First-principles data

compound	symmetry	system	method	remark	²⁷Al isotropic hyperfine coupling constant [MHz]	²⁷Al dipolar hyperfine coupling b (A_∥ = a_iso + 2b) [MHz]
θ-Al₂O₃	C2/m, No. 12	Hᵢ-Mg_Al complex, charge +1, spin 1/2, on the Al site with 6 O at a mean 1.93 Å, about C1 symmetry, nucleus: Al with 4 O at 1.73 to 1.83 Å, 1.83 Å from the atom with the most spin	r2SCAN on HSE06 geometries	HSE06, which gave the structure, may spread the hole too far; the isotropic part lacks core polarization	-19.1	0.78
wurtzite AlN	-	Zr_Al-B_Al complex, charge 0, spin 1/2, about C1 symmetry, nucleus: Al with 4 N at 1.85 to 1.90 Å, 3.25 Å from the atom with the most spin	PBEsol on HSE06 geometries	the isotropic part lacks core polarization	37.9	1.78